Computed values

TiVO4 (P-421m) (-1% uniaxial strain along [110]) was studied in PBEsol, where its mean ε$_{trans}$ equals 0.182 %. hexagonal Ga$_{3}$V$_{3}$N$_{8}$ (P$\bar{6}$, no. 174) (-1.5% uniaxial strain along [0001]) was studied in PBEsol, where its mean ε$_{trans}$ equals 0.464 %. Within PBEsol, Cd2STe (P3m1) (-1% uniaxial strain along [11-20]) is found to have a mean ε$_{trans}$ of 0.361 %. Within PBEsol, rhombohedral Hf$_{4}$WC$_{5}$ (R$\bar{3}$m, no. 166) (+1.6% uniaxial strain along [0001]) is found to have a mean ε$_{trans}$ of -0.366 %. Within PBE, hexagonal Na$_{2}$SrSnO$_{4}$ (P$\bar{6}$m2, no. 187) (-0.8% uniaxial strain along [0001]) is found to have a mean ε$_{trans}$ of 0.142 %. Within PBEsol, WC-type niobium(III) nitride (-1% uniaxial strain along [0001]) is found to have a mean ε$_{trans}$ of 0.183 %. wurtzite indium mononitride (-1.5% uniaxial strain along [0001]) was studied in PBEsol, where its mean ε$_{trans}$ equals 0.432 %. rhombohedral Ru$_{4}$GeSi$_{3}$ (R3, no. 146) (+4.5% uniaxial strain along [0001]) was studied in PBEsol, where its mean ε$_{trans}$ equals -1.049 %. Within PBEsol, rhombohedral lanthanum aluminum oxide (+3% uniaxial strain along [0001]) is found to have a mean ε$_{trans}$ of -0.558 %. In2AlGaSSe3 (P3m1) (+1.6% uniaxial strain along [1-100]) was studied in PBE+D3(BJ), where its mean ε$_{trans}$ equals -0.376 %. β-elemental tantalum (P4$_{2}$/mnm, no. 136) (-1% uniaxial strain along [001]) was studied in PBEsol, where its mean ε$_{trans}$ equals 0.358 %. rhombohedral MgSnO$_{3}$ (magnesium metastannate) (R3c, no. 161) (-3% uniaxial strain along [0001]) was studied in PBEsol, where its mean ε$_{trans}$ equals 0.768 %. tetragonal Ca$_{2}$ZnN$_{2}$ (I4/mmm, no. 139) (-2.4% uniaxial strain along [110]) was studied in PBE, where its mean ε$_{trans}$ equals 0.484 %. trigonal AlB$_{5}$N$_{6}$ (P3m1, no. 156) (+2% uniaxial strain along [1-100]) was studied in PBE, where its mean ε$_{trans}$ equals -0.239 %. rhombohedral Li$_{2}$TaNbO$_{6}$ (R$\bar{3}$, no. 148) (-0.75% uniaxial strain along [1-100]) was studied in PBE, where its mean ε$_{trans}$ equals 0.161 %. trigonal Hf$_{2}$ZrMoN$_{4}$ (P3m1, no. 156) (+2.4% uniaxial strain along [11-20]) was studied in PBEsol, where its mean ε$_{trans}$ equals -0.519 %. Within PBEsol, NaNbO3 (R3m) (+0.8% uniaxial strain along [0001]) is found to have a mean ε$_{trans}$ of -0.217 %. tetragonal PbSnO$_{2}$ (P4mm, no. 99) (+1% uniaxial strain along [110]) was studied in rev-vdW-DF2, where its mean ε$_{trans}$ equals -0.286 %. Al2Se3 (P-3m1) (+2.4% uniaxial strain along [1-100]) was studied in PBE+D3(BJ), where its mean ε$_{trans}$ equals -0.504 %. Within PBEsol, hexagonal Zr$_{6}$CoAl$_{2}$ (P$\bar{6}$2m, no. 189) (+1.5% uniaxial strain along [11-20]) is found to have a mean ε$_{trans}$ of -0.414 %. tetragonal ZrGeTe (P4/nmm, no. 129) (+1.2% uniaxial strain along [001]) was studied in PBE+D3(BJ), where its mean ε$_{trans}$ equals -0.448 %. Within r²SCAN, BaAl4 (I4/mmm) (-1.5% uniaxial strain along [001]) is found to have a mean ε$_{trans}$ of 0.436 %. Na2SrV4O12 (P4/nbm) (-3% uniaxial strain along [110]) was studied in PBEsol, where its mean ε$_{trans}$ equals 0.987 %. Within PBE, rhombohedral LaYCr$_{2}$O$_{6}$ (R3, no. 146) (+2% uniaxial strain along [0001]) is found to have a mean ε$_{trans}$ of -0.170 %. WSeTe (P63mc) (-1% uniaxial strain along [11-20]) was studied in PBE+D3(BJ), where its mean ε$_{trans}$ equals 0.160 %. rhombohedral Mg$_{2}$Cd$_{2}$HgS$_{5}$ (R3m, no. 160) (-2.25% uniaxial strain along [0001]) was studied in PBEsol, where its mean ε$_{trans}$ equals 0.698 %. hexagonal ZnTe (zinc telluride) (P6$_{3}$mc, no. 186) (-1% uniaxial strain along [0001]) was studied in PBEsol, where its mean ε$_{trans}$ equals 0.236 %. Within r²SCAN, tetragonal Ti$_{2}$HfCN$_{2}$ (I4/mmm, no. 139) (-1.5% uniaxial strain along [001]) is found to have a mean ε$_{trans}$ of 0.298 %. trigonal Zr$_{2}$MoN$_{3}$ (P$\bar{3}$m1, no. 164) (-0.8% uniaxial strain along [0001]) was studied in PBEsol, where its mean ε$_{trans}$ equals 0.305 %. α-gallia (+1.5% uniaxial strain along [1-100]) was studied in PBEsol, where its mean ε$_{trans}$ equals -0.467 %. Within PBEsol, trigonal Cu$_{2}$ZrP$_{2}$ (P$\bar{3}$m1, no. 164) (-1.2% uniaxial strain along [0001]) (remark: doubtful) is found to have a mean ε$_{trans}$ of 0.317 %. Within PBEsol, tetragonal Fe$_{2}$Pt$_{3}$Ni$_{3}$ (P4mm, no. 99) (-1% uniaxial strain along [001]) (remark: doubtful) is found to have a mean ε$_{trans}$ of 0.306 %.